P-type carriers in germanium selenide (space group R-3m) was studied in HSE06 + SOC, where its absolute Seebeck coefficient S(T = 900 K) at doping level N = 1e+18 cm⁻³ equals -89 uV/K, its absolute Seebeck coefficient S(T = 900 K) at doping level N = 1e+19 cm⁻³ equals -56 uV/K and its absolute Seebeck coefficient S(T = 900 K) at doping level N = 1e+20 cm⁻³ equals 122 uV/K.